DFT results

| compound | space group | case | observed | functional | remark | result |
|---|---|---|---|---|---|---|
| gallium(III) nitride | - | uniaxial [1-100] strain of +2.4% | unstrained GaN (hexagonal, P63mc): band gap = 3.4 eV | N12-SX | - | computed energy band gap 3.30 eV |
| LiNa2BiCl6 | R3 | - | - | SevenNet-0+D3(BJ) (machine-learned potential) | - | elastic tensor component C44 8.94 GPa; Poisson's ratio (Hill) 0.360; vL (polycrystal) 3.339 km/s; transverse acoustic velocity vT in polycrystalline form 1.563 km/s; elastic-constant Debye temperature TD 180.1 K |
| Lu2 N1 Sn1 | #166 | - | - | SevenNet-l3i5 (machine-learned potential) | - | GH 49.88 GPa; VRH Young's modulus 132.7 GPa; elastic tensor component C11 188.4 GPa; elastic tensor component C12 95.08 GPa; elastic tensor component C13 98.71 GPa; elastic tensor component C33 216.7 GPa |
| Ba2IBr3 | P-4m2 | - | - | GGA-PBEsol | - | formation energy -2.29 eV atom⁻¹ |
| Ga4 In1 N5 | #44 | - | - | GGA-PBEsol | without LO-TO splitting | highest-frequency Γ mode without LO–TO splitting 673 cm^-1 |
| Pt2 Rh1 Sc1 | #123 | - | - | LDA | - | volume per atom 14.8 Å³ per atom |
| Ag1 Ca2 Ga1 Te4 | #121 | - | - | r²SCAN | - | computed direct band gap 1.744 eV |
| Br2 Cs1 F1 Sn1 | #11 | - | - | LDA | - | harmonic average of the effective mass of holes over crystal directions 0.724 m₀ |
| In3AlP4 | R3m | - | - | GGA-PBEsol | without LO-TO splitting | highest-frequency Γ mode without LO–TO splitting 429 cm^-1 |
| β-Ti3Au | - | - | - | HISS+SOC | without LO-TO splitting | highest-frequency Γ mode without LO–TO splitting 328 cm^-1 |
| Cr1 Mo1 Nb1 | #74 | - | - | LDA | - | volume per atom 14.9 Å³ per atom |
| Si4 Ta1 Ti1 | #38 | - | - | HSE | - | electronic density of states near the Fermi level (within about 0.2 eV) 0.346 states/eV per atom |